SCAN predicts that tetragonal Ba2LuAgO3Te in P4/nmm, #129 has a theoretical band gap of 2.0 eV.
the study of doping limits (r2SCAN+rVV10, against HSE06's band edges) predicts that rhombohedral GaSiAsSe in R3m, #160 has a p-type dopability limit above the valence band edge of -0.31 eV and an n-type pinning energy below the CBM of 0.40 eV.